DFT results

According to r²SCAN+rVV10, P-3m1 ZrSe2(0001) on P63/m Sr3GaN3(0001) has a work of separation (WoS) of 0.606 J m⁻², a minimum atom–atom distance between film and substrate of 3.21 Å and an interfacial dipole of 1.90 eV.
According to r²SCAN+rVV10, P63/mmc VP(10-10) with a P63/mmc Mg(10-10) overlayer has a work of separation (WoS) of 1.67 J m⁻², a minimum atom–atom distance between film and substrate of 2.49 Å and a contact potential of -1.21 eV.
At the r²SCAN+rVV10 level, Im-3m Na(100) on Fm-3m ScS(100) shows a work of separation (WoS) of 0.459 J m⁻², a minimum atom–atom distance between film and substrate of 2.81 Å and a contact potential of -0.0611 eV.
At the r²SCAN with HSE06 band edges level, Ho/ZnSe(001) (remark: this method failed a lab check: a barrier's change between two contacts on one III–V crystal; this method failed a lab check: a barrier's change between two nitrides or other such compounds on Si or Ge; 4f levels left out) shows an electron injection barrier of 0.0916 eV and a hole injection barrier of 2.20 eV.
According to r²SCAN+rVV10 with HSE06 band edges, the P-4m2 AlGaAs2(001) [zincblende (100)]/Pm-3m TlCl(110) heterointerface, fit 3 has a barrier height for holes going from the film to the substrate of 1.73 eV and a barrier height for electrons going from the substrate to the film of 1.21 eV.
According to r²SCAN+rVV10, P63/m Si3N4(10-10) with a Fm-3m LiF(100) overlayer has a work of separation (WoS) of 1.43 J m⁻², a minimum atom–atom distance between film and substrate of 1.71 Å and an interfacial dipole of -3.77 eV.
According to r²SCAN+rVV10 with HSE06 band edges, I4/mmm MoSi2(101)/Fd-3m La2Hf2O7(110) (remark: this method failed a lab check: a barrier's change between two metals on one substrate) has an electron injection barrier of 2.43 eV and a hole injection barrier of 3.47 eV.
According to r²SCAN+rVV10 with HSE06 band edges, the Sb(0001)–LiYF4(112) interface has an electron injection barrier of 4.08 eV.
According to a dielectric-dependent hybrid + SOC, the β-AlInxGa1−xO3 (x = 0.25)/β-(AlxGa1−x)2O3 (x = 0.375) interface, (010) orientation, at the in-plane lattice constant of β-Ga2O3 (remark: this method failed a lab check: barrier for holes) has a barrier height for holes going from the first layer to the second layer of -0.0932 eV.
At the r²SCAN+rVV10 level, P4/nmm TaMoN(001) with a Fm-3m YP(100) overlayer shows a work of separation (WoS) of 1.21 J m⁻², a minimum atom–atom distance between film and substrate of 2.50 Å and a contact potential of 1.27 eV.
According to r2SCAN, VLaN3 (space group P1) has a volume per atom of 12.9 A^3/atom.
According to r²SCAN+rVV10, the Sc(0001)–CaF2(111) interface has a film–substrate separation of 2.04 Å.
According to HSE06 + SOC, the ZnxCd1−xSe (x = 0.3125)/Hg0.4375Zn0.25Mg0.3125Se interface, (001) orientation, at the in-plane lattice constant of InP has a barrier height for electrons going from the first layer to the second layer of -0.266 eV, a barrier height for holes going from the first layer to the second layer of -0.0312 eV, a theoretical band gap Eg of the first layer of 1.56 eV and a theoretical band gap Eg of the second layer of 1.26 eV.
At the r²SCAN+rVV10 level, Pm-3m Ti3AlC(110) on I-42d CuGaS2(110) (remark: this method failed a lab check: work of separation) shows a work of separation (WoS) of 3.11 J m⁻².
According to r²SCAN+rVV10, P2/c ScTaO4(010) with a P-6m2 WC(11-20) overlayer has a minimum atom–atom distance between film and substrate of 2.04 Å and an interfacial dipole of 1.22 eV.
At the HSE06 with r²SCAN's spin-orbit shift level, a MoS2/WTe2 van der Waals heterostructure shows a theoretical band gap Eg of the bottom layer of 1.14 eV and a theoretical band gap Eg of the top layer of 2.07 eV.
According to r²SCAN+rVV10, Fm-3m ThO2(111) with a P63/mmc Cd(0001) overlayer has a minimum atom–atom distance between film and substrate of 2.33 Å and an interfacial dipole of 0.533 eV.
At the r²SCAN+rVV10 with HSE06 band edges level, the Rh(110)/1L-GaSe contact (remark: this method failed a lab check: a barrier's change between two contacts, against spectra) shows an electron injection barrier of 1.01 eV and a hole injection barrier of 1.98 eV.
According to r²SCAN+rVV10, P6/mmm YSi2(11-20) with an I4/mmm In(110) overlayer, fit 3 has a work of separation (WoS) of 1.08 J m⁻², a minimum atom–atom distance between film and substrate of 2.79 Å and a contact potential of 0.398 eV.
At the r²SCAN+rVV10 level, the RuAl(110)–corundum-type Al2O3(11−20) interface (remark: this method failed a lab check: a work of adhesion's change between two substrates) shows an interfacial cleavage energy of 1.46 J m⁻², a work of adhesion (capped at twice the metal surface energy) of 1.46 J m⁻² and a wetting angle of 117 °.
In the lab, the interface of Ge with MgO shows a valence band offset of 3.68 eV (Ge's edge is the higher, MgO film on n-type Ge(001), XPS core-level) and a conduction band offset of 3.48 eV (MgO's edge is the higher, from measured valence offset and band gaps 7.83 and 0.67 eV, XPS core-level). According to r²SCAN+rVV10 with HSE06 band edges, the Fm-3m MgO(100)/Fd-3m Ge(111) heterointerface, fit 2 has a barrier height for holes going from the film to the substrate of -3.22 eV and a barrier height for electrons going from the substrate to the film of 2.80 eV.
According to r²SCAN+rVV10 with HSE06 band edges, Pmn21 Cu2CdSiS4(010) on P63mc ZnS(10-10) [4H polytype] has a barrier height for holes going from the film to the substrate of 0.569 eV and a barrier height for electrons going from the substrate to the film of -0.515 eV.
According to r²SCAN+rVV10 with HSE06 band edges, R-3 ZnSnF6(01-12) on R-3m Ba3P2O8(0001) has a barrier height for holes going from the film to the substrate of -5.53 eV and a barrier height for electrons going from the substrate to the film of -6.27 eV.
At the r²SCAN+rVV10 level, the Mo(100)/1L-MoTe2 contact (remark: the sheet didn't stay whole) shows an unrelaxed W_sep of 2.43 J m⁻², a vertical separation dz at the interface of 2.17 Å, a WF of the contact of 3.93 eV and a sheet-induced vacuum level shift of 0.595 eV.